FeNiAsBr (space group P3m1, trigonal) by MACE-MPA-0 (machine-learned potential) -> lowest zone-centre optic mode frequency (negative when imaginary) 63.91 cm^-1
ordered Si1.5Ge0.5C (space group Cmc21, orthorhombic) by GFN1-xTB (tight binding) (remark: doubtful: it relaxed to a cell whose proportions differ from the given one's by over 8%) -> lowest zone-centre optic mode frequency (negative when imaginary) 56.59 cm^-1